Calculated properties

Calculations on Ru(tmm)(CO)3 adsorbed on Ru(0001) precovered with 7.5 NH per nm² (1.59 nm² cell, tmm: trimethylenemethane) with rev-vdW-DF2 yield a shortest Ru(adsorbate)–Ru(surface) bond length of 2.74 Å, a shortest C–Ru bond length between adsorbate and surface of 2.10 Å, a shortest H–Ru bond length between adsorbate and surface of 1.89 Å, a shortest O–Ru bond length between adsorbate and surface of 2.17 Å, a r_max(Ru–C), adsorbate-internal bonds of 2.29 Å and a longest C-C bond length in the adsorbate of 1.50 Å.